According to r²SCAN, LaY3Ga4 [P4/mmm, tetragonal] has a colour CIELAB (L*) of 84, a colour CIELAB (a*) of -1, a colour CIELAB (b*) of -1 and a colour CIELAB (C*) of 1.
According to r²SCAN, NiPdZn2 [P4/mmm] has a colour CIELAB (L*) of 80, a colour CIELAB (a*) of 1, a colour CIELAB (b*) of 10 and a colour CIELAB (C*) of 10.